Computed values

At the HSE06 with spin–orbit coupling level, monoclinic Ba$_{2}$SrIn$_{2}$As$_{4}$ (C2/m, No. 12) shows a largest principal value of the undoped σ/τ tensor at 600 K of 0.010 ×10¹⁸ per Ω m s, a largest principal value of the undoped σ/τ tensor at 900 K of 0.21 ×10¹⁸ per Ω m s, an undoped conductivity-to-relaxation-time ratio in the second most conductive principal direction at 600 K of 0.0058 ×10¹⁸ per Ω m s, an undoped conductivity-to-relaxation-time ratio in the second most conductive principal direction at 900 K of 0.11 ×10¹⁸ per Ω m s, an undoped conductivity-to-relaxation-time ratio in the third most conductive principal direction at 600 K of 0.0020 ×10¹⁸ per Ω m s and an undoped conductivity-to-relaxation-time ratio in the third most conductive principal direction at 900 K of 0.033 ×10¹⁸ per Ω m s.
At the r²SCAN level, Ba2LaInO5 (Cmc21) shows a max. EO coefficient r$_{ij}$ of 1.12 pm/V, a maximum n³r of 9.21 pm/V and a highest n³r normalized by the relative permittivity in the field direction of 0.44 pm/V.
According to r²SCAN+rVV10, Ba2Ca2BiAsO (I4mm) (at 300 K) has a median heat-carrier speed in the least thermally conductive direction of 1.6 km s⁻¹ and a median relaxation time τ of the heat carriers in the most thermally resistive direction of 38 ps.
According to HSE06, monoclinic BaSn$_{2}$S$_{3}$ (P2$_{1}$/m, No. 11) has a high-frequency dielectric constant of 7.71, an optical index n of 2.78, a birefringence Δn of 0.060, a reflectance R (hν < E$_{g}$) of 0.221 and an α$_{el}$ of 26.6 Å³ per formula unit.
According to r²SCAN, eta-carbide Mo$_{4}$Co$_{2}$C has an average on-site force constant of Mo of 214 N/m, an average on-site force constant of Co of 167 N/m and an average on-site force constant of C of 259 N/m.
At the r²SCAN and r²SCAN+rVV10 level, triclinic CdAlCl$_{4}$ (P$\bar{1}$, No. 2) shows a static ε$_{r}$ of 5.5.
At the PBEsol with spin–orbit coupling level, hexagonal YPtSn (P$\bar{6}$2m, No. 189) shows a highest phonon energy ħω_max of 25 meV.
According to r²SCAN+rVV10, monoclinic C$_{5}$H$_{12}$CdCl$_{3}$N (Cc, No. 9) (remark: without LO-TO splitting) has a highest phonon wavenumber at q = 0 (without LO–TO splitting) of 3352 cm⁻¹.
At the r²SCAN+rVV10 level, triclinic Pd$_{2}$CrO$_{6}$ (P$\bar{1}$, No. 2) (at 600 K) shows a median free path of the heat carriers of 16 nm, a κ-weighted median phonon speed of 4.2 km s⁻¹ and a median heat-carrier lifetime of 3.8 ps.
At the r²SCAN+U level, monoclinic KLiMnO$_{2}$ (C2/m, No. 12) (at 300 K) shows a 3rd-order/2nd-order force ratio in percent for thermal displacements with classical statistics of 24, a 4ph percentage of the scattering rate of heat-carrying modes of 18 and a percent of lattice heat conduction due to interband phonon tunneling of 11.
According to r²SCAN+U, trigonal LaMnSbO$_{6}$ (P312, No. 149) has a square root of the per-axis mean-square displacement (MSD) of La at 298 K of 0.078 angstrom, a square root of the per-axis mean-square displacement (MSD) of Mn at 298 K of 0.063 angstrom, a square root of the per-axis mean-square displacement (MSD) of Sb at 298 K of 0.061 angstrom and a square root of the per-axis mean-square displacement (MSD) of O at 298 K of 0.085 angstrom.
At the r²SCAN level, Cs3GdSb2O6 (P-3m1) (at 300 K) shows a median heat-carrier speed in the least thermally conductive direction of 1.2 km s⁻¹ and a median relaxation time τ of the heat carriers in the most thermally resistive direction of 17 ps.
According to r²SCAN+U, monoclinic TiVO$_{4}$ (C2/m, No. 12) (at 600 K) has a κ$_{ph}$ of 4.7 W/m-K, a phonon thermal conductivity of the isotopically pure crystal of 4.7 W/m-K, a κ$_{ph}$ with boundary scattering for 100 nm grains of 3.7 W/m-K, a phonon thermal diffusivity D$_{ph}$ of 1.5 mm²/s, a C$_{V}$/V of 3.22 MJ/(m³ K) and a heat-capacity-weighted anharmonic phonon linewidth as a percentage of frequency of 4.9.
At the r²SCAN+U and PBEsol+U level, trigonal YFeSbO$_{6}$ (P312, No. 149) shows a strongest IR peak position of 470 cm⁻¹, a maximum IR mode intensity of 3075 km/mol, an IR intensity summed over all modes of 7734 km/mol and a highest polar LO phonon frequency of 667 cm⁻¹.
According to r²SCAN with spin–orbit coupling, electron transport in orthorhombic GeO$_{2}$ (Ama2, No. 40) has a Seebeck coefficient S at T = 600 K and doping concentration 1e+18 cm⁻³ of -492 uV/K, a Seebeck coefficient S at T = 600 K and doping concentration 1e+19 cm⁻³ of -297 uV/K and a Seebeck coefficient S at T = 600 K and doping concentration 1e+20 cm⁻³ of -123 uV/K.
At the r²SCAN+U level, Na2TiCl4 (Pbam) (at 300 K) shows a wavenumber below which vibrational modes carry 50% of the heat current of 53 cm⁻¹ and a wavenumber below which vibrational modes carry 90% of the heat current of 170 cm⁻¹.
At the r²SCAN level, tetragonal BeCdSi$_{2}$P$_{4}$ (I$\bar{4}$, No. 82) (at 600 K) shows a single-grain lattice thermal conductivity κ$_{l}$ (a axis, 100 nm grain) of 4.9 W/m-K, a κ$_{L}$ along b in a single 100 nm grain of 4.9 W/m-K and a κ$_{L}$ ∥ c (within one 100 nm grain) of 4.2 W/m-K.
According to r²SCAN with spin–orbit coupling, electron transport in cubic Mg(NO$_{3}$)$_{2}$ (Pa$\bar{3}$, No. 205) (remark: The electrons are so heavy that they may hop rather than move in bands, which the calculation assumes) has a Seebeck coefficient S at T = 300 K and doping concentration 1e+18 cm⁻³ of -853 uV/K, a Seebeck coefficient S at T = 300 K and doping concentration 1e+19 cm⁻³ of -654 uV/K, a Seebeck coefficient S at T = 300 K and doping concentration 1e+20 cm⁻³ of -456 uV/K and a Seebeck coefficient S at T = 300 K and doping concentration 1e+21 cm⁻³ of -254 uV/K.
At the r²SCAN with spin–orbit coupling level, electrons in SrTaAsO6 (P312) shows a Seebeck coefficient S at T = 600 K and doping concentration 1e+18 cm⁻³ of -551 uV/K, a Seebeck coefficient S at T = 600 K and doping concentration 1e+19 cm⁻³ of -355 uV/K, a Seebeck coefficient S at T = 600 K and doping concentration 1e+20 cm⁻³ of -172 uV/K and a Seebeck coefficient S at T = 600 K and doping concentration 1e+21 cm⁻³ of -55 uV/K.
At the r²SCAN with spin–orbit coupling level, hole carriers in monoclinic GaAl$_{2}$Te$_{3}$ (C2/m, No. 12) shows a Seebeck coefficient S at T = 600 K and doping concentration 1e+18 cm⁻³ of 594 uV/K, a Seebeck coefficient S at T = 600 K and doping concentration 1e+19 cm⁻³ of 397 uV/K, a Seebeck coefficient S at T = 600 K and doping concentration 1e+20 cm⁻³ of 205 uV/K and a Seebeck coefficient S at T = 600 K and doping concentration 1e+21 cm⁻³ of 58 uV/K.
According to r²SCAN, Fe5B3 (I4/mcm) has a ZPE-induced relative change in equilibrium volume of 0.73 % of volume, an equilibrium volume at 300 K of 9.06 Å^3/atom, a density at 300 K of 7.14 g/cm³, a static bulk modulus of 223 GPa, a bulk modulus (0 K) of 217 GPa and a bulk modulus (300 K) of 214 GPa.
According to HSE06 with spin–orbit coupling, hole carriers in monoclinic GeOSe (P2$_{1}$/c, No. 14) has a Seebeck coefficient S at T = 900 K and doping concentration 1e+18 cm⁻³ of 770 uV/K, a Seebeck coefficient S at T = 900 K and doping concentration 1e+19 cm⁻³ of 572 uV/K, a Seebeck coefficient S at T = 900 K and doping concentration 1e+20 cm⁻³ of 374 uV/K and a Seebeck coefficient S at T = 900 K and doping concentration 1e+21 cm⁻³ of 181 uV/K.
At the r²SCAN+rVV10 level, CaAl2Si2-type BaMg$_{2}$As$_{2}$ (at 300 K) shows a median free path of the heat carriers of 43 nm, a κ-weighted median phonon speed of 2.4 km s⁻¹ and a median heat-carrier lifetime of 16 ps.
According to r²SCAN, monoclinic KBiO$_{2}$ (C2/c, No. 15) has a Froehlich coupling parameter of the electron polaron of 2.24, an electron polaron stabilization energy of 113 meV, a polaronic electron mass of 0.99 m_e, a hole Fröhlich parameter α$_{h}$ of 3.34, a polaron binding energy E$_{p}$ (holes) of 166 meV and a m$_{pol}$ (holes) of 3.1 m_e.
According to r²SCAN+rVV10 and r²SCAN, InSe3 (P1) has a maximum longitudinal piezoelectric coefficient e$_{33}$* of 0.59 C m⁻², a max. thickness-mode k² of 9.8 %, a largest thickness-shear coupling k² of 10.7 %, a highest transverse thin-film piezoelectric coefficient e$_{31}$,f of 0.64 C m⁻² and a (e$_{31}$,f²/ε)_max of 4.2 GPa.
According to HSE06 with spin–orbit coupling, electrons in CaV2O6 (C2/m) has a Seebeck coefficient S at T = 300 K and doping concentration 1e+18 cm⁻³ of -739 uV/K, a Seebeck coefficient S at T = 300 K and doping concentration 1e+19 cm⁻³ of -542 uV/K, a Seebeck coefficient S at T = 300 K and doping concentration 1e+20 cm⁻³ of -352 uV/K and a Seebeck coefficient S at T = 300 K and doping concentration 1e+21 cm⁻³ of -190 uV/K.
At the r²SCAN level, orthorhombic LaScS$_{3}$ (Pnma, No. 62) (at 600 K) shows a phonon frequency below which 50% of the heat is carried for a grain size of 100 nm of 65 cm⁻¹ and a phonon frequency below which 90% of the heat is carried for a grain size of 100 nm of 264 cm⁻¹.
At the r²SCAN level, hexagonal Y$_{3}$CuSiS$_{7}$ (P6$_{3}$, No. 173) shows an E$_{nonpolar}$ − E$_{polar}$ of 326 meV per atom.
At the r²SCAN+rVV10 level, orthorhombic KCuS (Pnma, No. 62) shows a vibrational free energy F$_{vib}$ at T = 50 K of 29 meV per atom, a vibrational free energy F$_{vib}$ at T = 100 K of 23 meV per atom, a vibrational free energy F$_{vib}$ at T = 200 K of 0.0 meV per atom, a vibrational free energy F$_{vib}$ at T = 298 K of -35 meV per atom, a vibrational free energy F$_{vib}$ at T = 600 K of -182 meV per atom and a vibrational free energy F$_{vib}$ at T = 1000 K of -437 meV per atom.
According to r²SCAN with spin–orbit coupling, IrGa3 (P42/mnm) (remark: The undoped crystal's own electrons and holes change the coefficient by 10 μV/K or more up to 10²⁰ per cm³ at 300 K, up to 10²⁰ at 600 K and up to 10²¹ at 900 K, and the second set's often at heavier doping and lower temperature too. Those values, of which some even have their sign reversed, hang on the gap, and on giving electrons and holes the same relaxation time. HSE06 gives these bands no gap) has an intrinsic thermopower at 300 K of 27 uV/K, an intrinsic thermopower at 600 K of 10 uV/K and an intrinsic thermopower at 900 K of -38 uV/K.
At the r²SCAN with spin–orbit coupling level, electron transport in rhombohedral Ba$_{3}$(BO$_{3}$)$_{2}$ (R$\bar{3}$c, No. 167) shows a maximum power factor divided by relaxation time at 300 K of 20 ×10¹⁰ W/(m K² s), a maximum power factor divided by relaxation time at 600 K of 39 ×10¹⁰ W/(m K² s) and a maximum power factor divided by relaxation time at 900 K of 49 ×10¹⁰ W/(m K² s).
At the r²SCAN+rVV10 level, orthorhombic ordered Hg$_{0.75}$Cd$_{0.25}$Te (Pmn2$_{1}$, No. 31) shows a density of states at the Fermi level with spin-orbit coupling of 0.00 per eV per atom.